Simulation summary

When NiIrAs (space group P4/nmm) is calculated with r2SCAN, the shear modulus of elasticity is 60.1 GPa, the Young modulus is 166 GPa, the Poisson ratio (ν) is 0.38, the calculated density is 13.6 g/cc, the bulk modulus −V(∂P/∂V) is 224 GPa and the universal anisotropy index A^U is 0.21.
When MgCr2HfS6 (space group R3) is calculated with r2SCAN, the ab-plane effective electron mass is 1.1 m_0 and the effective electron mass in the c direction is 1.3 m_0.
When PdPtCu2 (space group Cmmm) is calculated with r2SCAN, the L* is 82, the a* value is 4, the colour coordinate b* is 4 and the chroma C* is 6.
We ran HSE06 on Sr3NiRhO6 (space group R-3c) and found that its average electron effective mass is 8.70 m_0.